Simulation summary

Compound	Symmetry	System	Theory	Remark	Result
monoclinic BiSbTe3	P2/m	substitutional rhenium on the antimony site (ReSb), atomically ordered alloy	DD-RSH-CAM	an unsure finite-size correction; spin-orbit coupling matters here, and is left out; less sure for a partly filled d or f shell; this method missed its lab check	charge-state transition level (+/0) referenced to the VBM 0.38 eV; charge-state transition level (+/0) under the CBM 0.09 eV
triclinic Ge4Se3S	P-1	substitutional hydrogen on the selenium site (HSe), ordered compound, not a random alloy, Wyckoff site 2i, 3 × Ge at d_avg = 2.57 Å	DD-RSH-CAM	this method missed its lab check	charge-state transition level (+/−) referenced to the VBM 0.63 eV; charge-state transition level (+/−) under the CBM 0.78 eV
zinc-blende SiGe	-	hydrogen-carbon pair (H_i–C_Si), atomically ordered alloy, net magnetization 0 μB/cell (q = +1), 1 μB/cell (q = 0)	r2SCAN meta-GGA	the same atoms are lower as another defect; one charge would lose its carrier to a band; this method missed its lab check	charge-state transition level (+/0) referenced to the VBM -0.04 eV; charge-state transition level (+/0) under the CBM 0.82 eV
hexagonal lanthanum(III) oxide	P-3m1	substitutional fluorine on the oxygen site (FO), O site in a shell of 6 La, mean radius 2.73 Å, charge states +1 and 0 with net moments of 0 μB and 1 μB respectively	HISS	the host itself traps this carrier about as well; this method missed its lab check	charge-state transition level (+/0) referenced to the VBM 5.68 eV; charge-state transition level (+/0) under the CBM 0.21 eV
cubic MgZn3Se4	P-43m	platinum at an interstitial site (Pt_i), atomically ordered alloy	DD-RSH-CAM	a lower state may be missing; spin-orbit coupling matters here, and is left out; less sure for a partly filled d or f shell; this method missed its lab check	charge-state transition level (2+/+) referenced to the VBM 0.80 eV; charge-state transition level (2+/+) under the CBM 2.58 eV; charge-state transition level (+/0) referenced to the VBM 1.11 eV; charge-state transition level (+/0) under the CBM 2.27 eV
m-zirconium oxide	-	vacancy-titanium pair (VO–TiZr), lowest-energy structure taken separately for each charge	DD-r²SCAN	not checked against measurements	charge-state transition level (+/0) referenced to the VBM 4.53 eV; rate of change with pressure of ET − EV for the (+1/0) level 1 meV/GPa; pressure coefficient of EC − ε(+1/0) 1 meV/GPa
Nb on W's site beside O on Se's site in free-standing monolayer 2H-WSe2	-	-	r²SCAN+rVV10	such values missed their lab check	charge-state transition level (0/−) referenced to the VBM 0.47 eV; charge-state transition level (0/−) under the CBM 1.23 eV; (0/-1) charge transition level relative to the vacuum level -4.88 eV
cubic carbon	Fd-3m	tin-oxygen pair (SnC–OC), lowest-energy structure taken separately for each charge	r2SCAN meta-GGA	-	charge-state transition level (+/0) referenced to the VBM 1.10 eV; rate of change with pressure of ET − EV for the (+1/0) level -2 meV/GPa; pressure coefficient of EC − ε(+1/0) 7 meV/GPa
Si at the Sn site of monolayer SnS in its puckered, phosphorene-type phase (free-standing)	-	-	HSE06 hybrid DFT	the defect holds the carrier little better than the perfect sheet does; the same atoms are lower as another defect; an unsure charge correction; such values missed their lab check	charge-state transition level (0/2−) referenced to the VBM 2.29 eV; charge-state transition level (0/2−) under the CBM -0.06 eV; (0/-2) charge transition level relative to the vacuum level -2.92 eV
rutile germanium oxide	-	substitutional technetium on the germanium site (TcGe), N↑ − N↓ equivalent to 1 μB at q = +2 and 2 μB at q = +1	HISS	this method missed its lab check	charge-state transition level (2+/+) referenced to the VBM 0.73 eV; charge-state transition level (2+/+) under the CBM 4.31 eV
rhombohedral LaAlO3	R-3c	N on O's site next to a vacancy of La, in its lowest form at each charge	r2SCAN meta-GGA	its two charges lie on unlike sites or axes; not checked against measurements	charge-state transition level (+/3−) referenced to the VBM 1.17 eV
amorphous AlN with one added Co atom	-	mean of per-cell minimum-energy sites	PBEsol on r²SCAN geometries	not checked against measurements; a learned potential made the glass	charge-state transition level (2+/+) referenced to the VBM 0.40 eV; charge-state transition level (+/0) referenced to the VBM 1.05 eV
zinc-blende gallium(III) antimonide	-	iron at an interstitial site (Fe_i)	DD-RSH-CAM	an unsure finite-size correction; a lower state may be missing; spin-orbit coupling matters here, and is left out; less sure for a partly filled d or f shell; this method missed its lab check	charge-state transition level (2+/+) referenced to the VBM 0.36 eV; charge-state transition level (2+/+) under the CBM 0.66 eV
cubic Mg3CdTe4	P-43m	substitutional vanadium on the magnesium site, atomically ordered alloy	DD-RSH-CAM	spin-orbit coupling matters here, and is left out; less sure for a partly filled d or f shell; this method missed its lab check	charge-state transition level (+/0) referenced to the VBM 0.79 eV; charge-state transition level (+/0) under the CBM 2.56 eV
luzonite Ga3AlAs4	P-43m	titanium at an interstitial site (Ti_i), atomically ordered alloy	HSE06 hybrid DFT	a lower state may be missing; less sure for a partly filled d or f shell; this method missed its lab check	charge-state transition level (2+/+) referenced to the VBM 0.63 eV; charge-state transition level (2+/+) under the CBM 1.05 eV
an extra Au atom in amorphous Si3N4	-	mean over cells' lowest sites	r2SCAN meta-GGA	not checked against measurements; a learned potential made the glass; the guest binds to a flaw of the glass in some cells	charge-state transition level (+/−) referenced to the VBM 1.54 eV
tetragonal GaAlSb2	P-4m2	substitutional germanium on the aluminum site (GeAl), atomically ordered alloy	DD-RSH-CAM + a hydrogenic model with r²SCAN's band mass	spin-orbit coupling matters here, and is left out; not converged with the cell's size; this method missed its lab check	charge-state transition level (+/0) referenced to the VBM 1.15 eV; charge-state transition level (+/0) under the CBM 0.01 eV
zinc-blende ZnSe	F-43m	selenium self-interstitial (Se_i), lowest-energy structure taken separately for each charge	r2SCAN meta-GGA	not checked against measurements	charge-state transition level (+/0) referenced to the VBM 0.14 eV; rate of change with pressure of ET − EV for the (+1/0) level -23 meV/GPa; pressure coefficient of EC − ε(+1/0) 88 meV/GPa
bixbyite In2O3	Ia-3	Te on O's site, net spin 1 μB at charge +1 and 0 μB at charge 0	HSE06 hybrid DFT	one charge is never the lowest (negative U)	charge-state transition level (+/0) referenced to the VBM 2.07 eV; charge-state transition level (+/0) under the CBM 0.54 eV
α-gallium(III) nitride	-	vacancy-sulfur pair (VN–SN), lowest-energy structure taken separately for each charge	HSE06 hybrid DFT	the pair may not be bound; not checked against measurements	charge-state transition level (2+/+) referenced to the VBM 2.41 eV; rate of change with pressure of ET − EV for the (+2/+1) level -10 meV/GPa; pressure coefficient of EC − ε(+2/+1) 48 meV/GPa
sapphire (aluminium oxide)	-	substitutional platinum on the aluminum site (PtAl), N↑ − N↓ equivalent to 1 μB at q = 0 and 2 μB at q = -1	HSE06 hybrid DFT	-	charge-state transition level (0/−) referenced to the VBM 4.76 eV; charge-state transition level (0/−) under the CBM 3.35 eV
tetragonal MgZnSe2	P-4m2	substitutional hydrogen on the selenium site (HSe), atomically ordered alloy	G0W0 from r²SCAN + r²SCAN+rVV10 relaxation energies	the host's gap may be too narrow; not converged with the cell's size; not checked against measurements	charge-state transition level (+/−) referenced to the VBM 2.84 eV
α-beryllia	-	substitutional boron on the beryllium site (BBe), N↑ − N↓ equivalent to 0 μB at q = +1 and 1 μB at q = 0	HISS	one charge is never the lowest (negative U); this method missed its lab check	charge-state transition level (+/0) referenced to the VBM 8.84 eV; charge-state transition level (+/0) under the CBM 2.00 eV
Aurivillius-phase SrBi2Ta2O9	Cmc21	interstitial Ar	DD-RSH-CAM	the carriers may be the host's own; a lower state may be missing; the guest may have taken a host atom's site; this method missed its lab check	charge-state transition level (2+/0) referenced to the VBM 2.30 eV; charge-state transition level (2+/0) under the CBM 2.13 eV
periclase (magnesia)	-	substitutional gallium on the magnesium site (GaMg), N↑ − N↓ equivalent to 1 μB at q = 0 and 0 μB at q = -1	DD-r²SCAN	one charge is never the lowest (negative U)	charge-state transition level (0/−) referenced to the VBM 6.76 eV; charge-state transition level (0/−) under the CBM 1.87 eV
hawleyite (cadmium(II) sulfide)	-	iron at an interstitial site (Fe_i)	HSE06 hybrid DFT	a lower state may be missing; less sure for a partly filled d or f shell; this method missed its lab check	charge-state transition level (2+/+) referenced to the VBM 1.79 eV; charge-state transition level (2+/+) under the CBM 0.32 eV
an extra Ir atom in amorphous Si4O5N2	-	mean over cells' lowest sites	PBEsol on r²SCAN geometries	not checked against measurements; a learned potential made the glass; inside a band	charge-state transition level (3+/2+) referenced to the VBM -0.81 eV
ferroelectric LiTaO3	R3c	Br on O's site	HSE06 hybrid DFT	an unsure finite-size correction; the host's gap is unsure; this method missed its lab check	charge-state transition level (5+/3+) referenced to the VBM 1.29 eV; charge-state transition level (5+/3+) under the CBM 4.14 eV
cubic InAl3As4	P-43m	substitutional strontium on the indium site (SrIn), atomically ordered alloy	DD-RSH-CAM	this method missed its lab check	charge-state transition level (+/0) referenced to the VBM 0.18 eV; charge-state transition level (+/0) under the CBM 2.08 eV; charge-state transition level (0/−) referenced to the VBM 0.59 eV; charge-state transition level (0/−) under the CBM 1.67 eV
zinc-blende gallium(III) arsenide	-	hydrogen-nitrogen pair (H_i–N_As), net magnetization 1 μB (q = 0), 0 μB (q = -1), metastable geometry for q = -1	HSE06 hybrid DFT	-	charge-state transition level (0/−) referenced to the VBM 1.35 eV; charge-state transition level (0/−) under the CBM 0.01 eV
Dy2O3	Ia-3	interstitial Au	DD-RSH-CAM	a lower state may be missing; spin-orbit coupling matters here, and is left out; the carriers may be the host's own; less sure for a partly filled d or f shell; the host's gap may be too wide; this method missed its lab check	charge-state transition level (+/−) referenced to the VBM 4.34 eV; charge-state transition level (+/−) under the CBM 2.38 eV
cubic boron nitride	F-43m	vacancy-silicon pair (VB–SiB), lowest-energy structure taken separately for each charge	DD-r²SCAN	not checked against measurements	charge-state transition level (−/2−) referenced to the VBM 3.40 eV; rate of change with pressure of ET − EV for the (-1/-2) level 6 meV/GPa; pressure coefficient of EC − ε(-1/-2) -2 meV/GPa